Relaxed structures from a DFT study of interstitial Be at the As core of the 90° Shockley partial in GaAs (F-43m)

They can include metastable forms and reference structures, such as a clean host or a free molecule. Learned potentials proposed many of the starting structures, and made any amorphous part.

The defect in the dipole's cell (As288BeGa288, charge -2), relaxed in r2SCAN:
577
Lattice="19.6274 -19.6999 0.0151 21.968 19.6999 -0.0305 0 0 16.0337" pbc="T T T"
As 20.434 -16.83 0.014
Ga 22.723 -16 0.014
As 15.678 -13.542 0.01
As 22.62 -13.544 0.009
Ga 17.997 -12.716 0.015
As 10.979 -10.269 0.02
As 17.964 -10.255 0.01
Ga 20.284 -9.437 0.008
As 20.315 -6.979 0.008
As 27.167 -7.011 0.001
Ga 22.632 -6.154 0.005
Ga 29.467 -6.234 0.017
Ga 8.595 -6.123 0.017
Ga 15.696 -6.144 0.003
As 29.481 -3.807 0.006
As 8.505 -3.665 0.019
As 15.822 -3.687 -0.002
As 22.746 -3.696 0.004
Ga 3.819 -2.869 0.015
Ga 18.182 -2.87 0.006
Ga 25.069 -2.872 -0.002
As 18.523 -0.426 0.008
Ga 1.138 0.414 0.023
Ga 20.848 0.416 0.003
As 35.445 2.814 -0.015
As 21.135 2.867 0.001
As 14.355 3.005 -0.008
Ga 30.578 3.628 0.022
Ga 23.471 3.696 0.001
Ga 37.754 3.697 -0.011
Ga 16.637 3.757 0.001
As 30.591 6.11 -0.002
As 16.707 6.191 0.001
As 23.58 6.155 -0.002
Ga 32.938 6.935 -0.002
Ga 19.002 6.995 -0.005
Ga 25.913 6.965 0.002
As 12.128 9.427 -0.014
As 19.022 9.441 -0.006
As 25.946 9.43 -0.004
Ga 14.434 10.201 -0.002
Ga 21.32 10.266 -0.01
Ga 28.272 10.253 0.002
As 14.416 12.629 0.011
As 21.284 12.72 -0.014
As 28.247 12.719 -0.009
Ga 23.586 13.542 -0.015
As 23.484 15.997 -0.023
Ga 31.761 -3.029 0.102
As 3.475 -0.416 0.08
Ga 7.918 0.398 0.059
As 31.905 -0.629 0.326
Ga 13.876 0.624 0.274
Ga 11.638 0.615 1.308
Ga 12.173 -6.057 1.944
As 12.235 -3.574 1.853
As 10.966 2.937 1.898
Ga 8.706 7.027 1.947
As 16.983 -16.826 2.018
Ga 19.284 -15.993 2.02
As 19.17 -13.538 2.016
As 26.049 -13.499 1.99
Ga 14.462 -12.769 2.019
Ga 21.474 -12.717 2.013
As 14.46 -10.279 2.009
As 21.435 -10.263 2.01
As 28.308 -10.242 1.988
Ga 30.615 -9.468 2.004
Ga 9.815 -9.403 2.026
Ga 16.793 -9.442 2.016
Ga 23.735 -9.431 2.01
As 16.833 -6.972 2.021
As 23.755 -6.983 2.01
As 30.61 -7.041 2.013
As 9.826 -6.908 2.015
Ga 32.917 -6.28 2.039
Ga 19.17 -6.155 2.015
Ga 26.058 -6.166 2.006
As 5.031 -3.673 2.027
As 19.297 -3.695 2.022
As 26.137 -3.718 2.013
Ga 35.189 -2.996 2.01
Ga 21.638 -2.86 2.013
Ga 28.444 -2.921 2.014
Ga 14.675 -2.812 1.98
As 35.236 -0.56 1.97
As 28.505 -0.457 2.027
As 21.97 -0.414 2.004
Ga 17.484 0.411 2.032
Ga 24.344 0.412 1.983
Ga 39.317 0.42 1.977
As 31.66 2.752 2.05
As 4.243 2.873 2.003
As 17.71 2.869 2.003
As 24.632 2.864 1.996
Ga 34.156 3.5 2.008
Ga 27.011 3.643 2.01
Ga 20.015 3.698 2.006
Ga 6.495 3.76 1.963
Ga 13.209 3.827 1.969
As 34.096 6.027 1.995
As 27.086 6.123 1.998
As 13.268 6.246 1.999
As 20.125 6.154 1.999
Ga 29.433 6.931 2.023
Ga 15.573 6.995 2.005
Ga 22.435 6.983 2.001
As 15.579 9.429 2.011
As 22.471 9.443 1.997
As 29.46 9.422 2.004
Ga 17.87 10.248 1.998
Ga 24.787 10.268 1.997
As 17.835 12.692 1.993
As 24.763 12.73 1.993
Ga 20.118 13.531 1.99
Ga 27.081 13.565 1.998
As 20.013 15.983 1.979
Ga 22.293 16.814 1.98
As 22.002 19.273 1.984
As 32.911 -3.867 2.07
Ga 7.349 -2.794 2.065
Be 33.162 -0.513 2.138
As 15.197 -0.401 2.059
Ga 4.667 0.425 2.07
As 7.047 -0.338 2.205
Ga 30.727 0.423 2.168
As 11.75 -0.364 3.632
Ga 11.187 -2.753 3.913
Ga 9.857 3.811 3.926
As 9.847 6.242 3.941
As 20.444 -16.824 4.026
Ga 22.734 -15.992 4.025
As 15.684 -13.546 4.02
As 22.625 -13.539 4.017
Ga 18.001 -12.719 4.018
Ga 24.915 -12.708 4.009
As 10.978 -10.282 4.022
As 17.969 -10.261 4.016
As 24.874 -10.259 4.009
Ga 13.297 -9.402 4.004
Ga 20.287 -9.44 4.014
Ga 27.169 -9.442 3.997
As 20.32 -6.984 4.015
As 27.173 -7.007 4.006
As 13.317 -6.91 3.982
Ga 22.634 -6.15 4.015
Ga 29.471 -6.221 4.008
Ga 15.671 -6.116 4.021
Ga 8.672 -6.01 4.025
As 29.475 -3.798 4.027
As 36.271 -3.783 4.039
As 22.75 -3.699 4.016
As 15.765 -3.648 4.031
As 8.7 -3.501 4.031
Ga 31.748 -3.016 4.044
Ga 3.792 -2.879 4.02
Ga 18.146 -2.853 4.019
Ga 25.067 -2.867 4.03
As 31.957 -0.613 3.982
As 3.467 -0.422 4.021
As 25.344 -0.421 4.043
As 38.331 -0.419 4.038
Ga 1.152 0.421 4.006
Ga 14.046 0.396 4.046
Ga 20.842 0.416 4.025
Ga 36.024 0.399 4.017
As 28.134 2.811 4.042
As 35.45 2.816 4.012
As 14.28 2.872 3.955
As 21.146 2.868 4.004
As 7.575 3.002 3.992
Ga 16.576 3.686 4
Ga 23.484 3.694 4.004
Ga 37.759 3.697 3.991
As 16.679 6.142 4.005
As 30.591 6.076 4.047
As 23.592 6.159 3.999
Ga 32.935 6.916 4.001
Ga 12.137 7.033 3.999
Ga 18.98 6.963 4.002
Ga 25.926 6.979 3.997
As 19.01 9.416 3.999
As 12.13 9.459 4.003
As 25.968 9.452 3.996
Ga 14.437 10.224 4.02
Ga 21.308 10.251 4
Ga 28.3 10.292 4.002
As 14.421 12.652 4.037
As 21.274 12.706 3.995
As 28.306 12.778 3.995
Ga 16.703 13.481 4.016
Ga 23.575 13.531 3.995
As 23.465 15.985 3.99
Ga 18.887 16.815 4.002
As 18.496 -0.409 4.075
Ga 30.552 3.577 4.079
Ga 27.69 0.356 4.184
Ga 8.079 0.613 4.291
Ga 10.315 0.606 5.329
As 10.942 2.93 5.906
As 16.98 -16.825 6.038
Ga 19.282 -15.991 6.033
As 19.17 -13.535 6.027
As 26.048 -13.496 6.026
Ga 14.496 -12.722 6.02
Ga 21.476 -12.715 6.023
As 21.437 -10.259 6.02
As 14.475 -10.25 6.006
As 28.312 -10.243 5.998
Ga 9.813 -9.409 6.024
Ga 16.805 -9.433 6.017
Ga 23.739 -9.424 6.011
Ga 30.611 -9.448 6.016
As 16.841 -6.973 6.012
As 23.766 -6.975 6.016
As 30.603 -7.019 6.018
As 9.825 -6.914 6.025
Ga 19.173 -6.158 6.016
Ga 26.074 -6.154 6.012
Ga 32.897 -6.234 6.048
Ga 12.169 -6.061 6.006
As 5.006 -3.703 6.016
As 19.293 -3.704 6.013
As 26.172 -3.712 6.024
As 12.222 -3.572 6.004
Ga 21.627 -2.87 6.015
Ga 35.098 -2.928 6.006
Ga 7.31 -2.815 6.014
Ga 28.453 -2.81 6.02
As 29.043 -0.464 6.025
As 34.907 -0.467 5.969
As 21.925 -0.422 6.027
Ga 24.234 0.426 6.022
Ga 39.398 0.431 6.031
As 4.239 2.879 6.018
As 17.687 2.864 6.01
As 24.607 2.873 6.015
Ga 34.226 3.643 6.024
Ga 13.231 3.722 5.968
Ga 20.007 3.684 6.005
Ga 26.976 3.694 6.019
Ga 6.501 3.763 6.021
As 20.12 6.145 6.006
As 34.145 6.118 6.007
As 13.256 6.171 5.986
As 27.068 6.157 6.012
Ga 8.711 7.019 5.961
Ga 15.553 6.971 6.008
Ga 22.434 6.972 6.002
Ga 29.418 6.952 6.027
As 15.573 9.412 6.019
As 22.468 9.431 6.002
As 29.454 9.435 6.011
Ga 17.872 10.222 6.008
Ga 24.784 10.252 6
As 17.849 12.663 6.009
As 24.754 12.712 5.997
Ga 20.128 13.523 6.006
Ga 27.069 13.542 5.994
As 20.034 15.976 6.006
Ga 22.313 16.819 6.007
As 22.085 19.285 6.024
As 32.859 -3.803 6.071
Ga 14.629 -2.784 6.057
As 6.763 -0.403 6.095
Ga 4.486 0.415 6.061
Ga 17.306 0.419 6.073
Ga 32.57 0.378 6.144
As 31.885 2.772 6.074
As 14.914 -0.333 6.198
As 10.207 -0.389 7.633
Ga 10.814 -2.778 7.911
Ga 27.71 0.348 7.853
Ga 9.874 3.779 7.925
As 20.446 -16.825 8.041
Ga 22.732 -15.992 8.035
As 15.678 -13.537 8.03
As 22.629 -13.535 8.027
Ga 17.998 -12.714 8.031
Ga 24.909 -12.671 8.018
As 10.972 -10.273 8.032
As 17.964 -10.254 8.026
As 24.879 -10.229 8.016
Ga 13.303 -9.43 8.013
Ga 20.284 -9.436 8.023
Ga 27.182 -9.423 8.002
As 13.344 -6.954 7.99
As 20.313 -6.98 8.024
As 27.199 -6.981 8.013
Ga 22.63 -6.153 8.019
Ga 29.502 -6.182 8.023
Ga 8.596 -6.123 8.03
Ga 15.691 -6.147 8.018
As 36.236 -3.79 7.999
As 8.506 -3.665 8.033
As 15.814 -3.69 8.014
As 22.737 -3.699 8.023
As 29.543 -3.739 8.013
Ga 3.827 -2.87 8.04
Ga 18.171 -2.873 8.021
Ga 25.053 -2.862 8.005
As 18.502 -0.428 8.023
As 25.35 -0.418 8.003
As 38.269 -0.437 8.008
Ga 20.818 0.42 8.015
Ga 35.96 0.371 7.951
As 28.127 2.809 7.999
As 35.449 2.811 8.022
As 7.633 2.881 8
As 21.129 2.868 8.016
As 14.355 3.003 8.006
Ga 30.545 3.553 8.045
Ga 23.465 3.7 8.014
Ga 37.755 3.703 8.013
Ga 16.637 3.755 8.014
As 30.59 6.061 8.017
As 9.842 6.214 7.959
As 16.708 6.19 8.014
As 23.577 6.158 8.014
Ga 32.923 6.929 8.005
Ga 12.138 6.995 7.985
Ga 19.004 6.99 8.012
Ga 25.909 6.972 8.017
As 12.131 9.426 7.99
As 19.025 9.435 8.016
As 25.945 9.434 8.011
Ga 14.427 10.226 8.019
Ga 21.323 10.26 8.009
Ga 28.273 10.252 8.016
As 14.399 12.664 8.041
As 21.29 12.712 8.01
As 28.248 12.718 8.005
Ga 16.689 13.473 8
Ga 23.592 13.537 8.007
As 23.494 15.991 8.008
Ga 18.86 16.798 8.003
Ga 31.85 -3.003 8.148
As 3.502 -0.416 8.119
Ga 1.178 0.421 8.084
Ga 7.921 0.399 8.073
Ga 13.878 0.622 8.287
As 32.381 -0.611 8.559
Ga 11.639 0.614 9.322
As 34.654 -0.604 9.764
As 12.233 -3.573 9.87
As 28.68 -0.456 9.931
As 10.967 2.936 9.913
As 16.99 -16.824 10.036
Ga 19.291 -15.987 10.04
As 19.171 -13.535 10.032
As 26.049 -13.501 10.006
Ga 14.46 -12.756 10.032
Ga 21.475 -12.714 10.029
As 14.458 -10.271 10.025
As 21.437 -10.26 10.025
As 28.305 -10.251 10.002
Ga 30.615 -9.497 10.009
Ga 9.812 -9.402 10.039
Ga 16.792 -9.44 10.032
Ga 23.739 -9.428 10.023
As 30.601 -7.076 10.011
As 16.828 -6.971 10.037
As 23.762 -6.979 10.021
As 9.825 -6.907 10.03
Ga 19.165 -6.157 10.03
Ga 26.068 -6.163 10.013
Ga 12.172 -6.057 9.96
As 5.041 -3.676 10.047
As 19.283 -3.697 10.038
As 26.15 -3.712 10.008
Ga 35.091 -3.013 10.002
Ga 21.618 -2.862 10.024
Ga 28.459 -2.914 10.013
Ga 14.671 -2.813 9.998
As 21.903 -0.412 10.032
Ga 24.243 0.427 9.997
Ga 39.302 0.421 10.019
As 4.249 2.872 10.023
As 17.707 2.867 10.019
As 24.613 2.871 10.017
Ga 34.138 3.55 10.008
Ga 20.011 3.696 10.023
Ga 26.996 3.664 10.011
Ga 6.499 3.759 9.98
Ga 13.21 3.826 9.984
As 27.077 6.136 10.018
As 34.091 6.058 10.005
As 13.268 6.245 10.012
As 20.125 6.152 10.018
Ga 29.431 6.924 10.028
Ga 8.705 7.02 9.961
Ga 15.573 6.993 10.017
Ga 22.434 6.983 10.018
As 15.578 9.428 10.021
As 22.474 9.441 10.015
As 29.46 9.418 10.016
Ga 17.87 10.245 10.018
Ga 24.789 10.267 10.015
As 17.832 12.691 10.017
As 24.769 12.727 10.013
Ga 20.119 13.522 10.011
Ga 27.087 13.563 10.015
As 20.015 15.973 10.006
Ga 22.295 16.813 10.005
As 21.992 19.271 10.02
Ga 32.887 -6.292 10.093
Ga 7.358 -2.795 10.083
As 15.192 -0.402 10.078
Ga 4.694 0.426 10.096
Ga 17.477 0.41 10.052
As 31.685 2.745 10.096
As 32.845 -3.869 10.172
As 7.067 -0.339 10.226
Ga 30.964 0.36 10.305
As 11.749 -0.363 11.65
Ga 11.188 -2.753 11.932
As 38.093 -0.432 11.948
Ga 27.635 0.378 11.942
Ga 35.691 0.393 11.92
Ga 9.859 3.807 11.944
As 20.449 -16.826 12.04
Ga 22.738 -15.994 12.042
As 15.671 -13.551 12.031
As 22.62 -13.544 12.033
Ga 17.993 -12.724 12.033
Ga 24.91 -12.718 12.025
As 10.976 -10.271 12.038
As 17.965 -10.264 12.031
As 24.862 -10.274 12.024
Ga 27.158 -9.472 12.012
Ga 13.297 -9.396 12.021
Ga 20.284 -9.443 12.028
As 20.317 -6.987 12.028
As 27.15 -7.042 12.017
As 13.316 -6.906 12
Ga 29.461 -6.325 12.015
Ga 22.631 -6.155 12.023
Ga 15.67 -6.114 12.039
Ga 8.675 -6.011 12.043
As 29.443 -3.916 12
As 36.221 -3.752 12.035
As 22.741 -3.701 12.021
Ga 3.799 -2.881 12.036
Ga 18.141 -2.854 12.04
Ga 25.057 -2.875 12.01
As 3.477 -0.424 12.035
As 25.317 -0.423 12.008
Ga 1.165 0.42 12.017
As 28.132 2.816 12.037
As 35.414 2.843 11.998
As 14.279 2.873 11.974
As 21.138 2.87 12.026
As 7.578 2.999 12.009
Ga 16.575 3.683 12.017
Ga 23.472 3.704 12.018
Ga 37.75 3.688 11.994
As 16.679 6.138 12.018
As 9.847 6.237 11.957
As 23.589 6.166 12.019
Ga 32.932 6.932 12.015
Ga 12.137 7.024 12.015
Ga 18.979 6.961 12.02
Ga 25.922 6.986 12.016
As 12.127 9.448 12.018
As 19.011 9.413 12.016
As 25.968 9.456 12.016
Ga 14.437 10.202 12.035
Ga 21.31 10.248 12.018
Ga 28.301 10.293 12.014
As 21.278 12.702 12.012
As 28.31 12.778 12.012
Ga 16.681 13.497 12.022
Ga 23.579 13.527 12.011
As 23.473 15.981 12.004
Ga 18.846 16.816 11.997
As 15.761 -3.647 12.05
As 8.704 -3.503 12.051
As 18.479 -0.408 12.103
Ga 14.044 0.397 12.067
Ga 20.816 0.42 12.057
Ga 30.557 3.598 12.095
As 30.587 6.089 12.06
As 14.416 12.628 12.06
Ga 31.663 -3.04 12.17
Ga 8.087 0.613 12.314
As 31.138 -0.633 12.607
Ga 10.319 0.606 13.353
As 28.868 -0.625 13.788
Ga 39.3 0.419 13.942
As 10.943 2.93 13.926
As 16.966 -16.828 14.031
Ga 19.275 -15.999 14.04
As 19.16 -13.543 14.04
As 26.044 -13.503 14.043
Ga 14.503 -12.712 14.036
Ga 21.467 -12.724 14.039
As 21.426 -10.268 14.036
As 28.304 -10.258 14.016
As 14.48 -10.242 14.023
Ga 30.607 -9.476 14.038
Ga 9.816 -9.406 14.044
Ga 16.809 -9.429 14.033
Ga 23.728 -9.441 14.027
As 30.589 -7.053 14.046
As 16.845 -6.969 14.028
As 23.746 -6.993 14.029
As 9.827 -6.912 14.046
Ga 19.178 -6.156 14.032
Ga 26.053 -6.197 14.025
Ga 12.17 -6.059 14.025
As 26.111 -3.752 14.021
As 5.009 -3.705 14.032
As 19.3 -3.701 14.029
As 12.223 -3.571 14.024
Ga 28.418 -3.028 13.993
Ga 21.636 -2.868 14.029
Ga 35.052 -2.936 14.029
Ga 7.312 -2.816 14.032
As 34.765 -0.474 13.973
As 21.946 -0.42 14.038
Ga 24.259 0.432 14.016
As 4.239 2.875 14.035
As 17.686 2.865 14.031
As 24.606 2.877 14.025
Ga 13.231 3.723 13.989
Ga 20.005 3.686 14.027
Ga 26.97 3.689 14.013
Ga 34.228 3.678 14.033
Ga 6.501 3.758 14.038
As 20.119 6.146 14.026
As 34.151 6.144 14.019
As 13.255 6.172 14.007
As 27.07 6.154 14.024
Ga 8.708 7.007 13.978
Ga 15.556 6.96 14.023
Ga 22.432 6.974 14.024
Ga 29.415 6.969 14.038
As 15.578 9.397 14.031
As 22.468 9.432 14.022
As 29.452 9.446 14.026
Ga 17.869 10.228 14.018
Ga 24.785 10.253 14.02
As 17.842 12.674 14.01
As 24.755 12.712 14.015
Ga 20.121 13.53 14.011
Ga 27.07 13.54 14.01
As 20.021 15.986 13.997
Ga 22.302 16.823 14.002
As 22.021 19.284 13.979
Ga 32.887 -6.282 14.07
As 32.837 -3.856 14.115
Ga 14.63 -2.783 14.078
As 6.766 -0.405 14.112
Ga 4.49 0.413 14.075
Ga 17.303 0.42 14.102
As 31.896 2.833 14.096
As 14.912 -0.331 14.222
Ga 32.493 0.436 14.305
As 10.205 -0.389 15.656
Ga 10.813 -2.778 15.931
Ga 27.82 0.409 15.917
Ga 35.969 0.386 15.916
Ga 9.872 3.779 15.945
Ga 24.901 -12.683 16.035
As 24.865 -10.245 16.034
Ga 13.309 -9.426 16.033
Ga 27.166 -9.446 16.021
As 13.349 -6.951 16.008
As 36.244 -3.783 15.998
As 25.439 -0.426 15.954
As 38.282 -0.425 15.961
As 28.17 2.849 15.992
As 7.632 2.88 16.018
As 9.84 6.213 15.979
Ga 12.135 6.996 16.009
Ga 16.691 13.477 16.007
Ga 18.863 16.81 15.997
